Simulation summary

According to a collision-limit estimate on CCSD(T)//PBE0-D3(BJ), the gas-phase reaction SiMe3(Me-amd) → SiMe2(Me-amd) + Me (Me-amd: N,N'-dimethylacetamidinato) (remark: not checked against measurements) has a maximum possible log10 k∞ at 200 °C, k∞ in s⁻¹ of -20.2, a maximum possible log10 k∞ at 300 °C, k∞ in s⁻¹ of -13.4 and a maximum possible log10 k∞ at 400 °C, k∞ in s⁻¹ of -8.6. At the harmonic transition-state theory on rev-vdW-DF2 level, the conversion of adsorbed CH2CH and adsorbed oxygen into adsorbed C2H2 and adsorbed OH on Pt(111) (remark: this method missed its lab check on barriers) shows a log10 of the site-normalized forward rate constant in s⁻¹ at unit coverages, 200 °C of 1.7, a log10 of the site-normalized forward rate constant in s⁻¹ at unit coverages, 300 °C of 3.8, a log10 of the site-normalized forward rate constant in s⁻¹ at unit coverages, 400 °C of 5.2 and a log10 of the backward rate constant in site⁻¹ s⁻¹ at 300 °C and unit coverages of 3.4.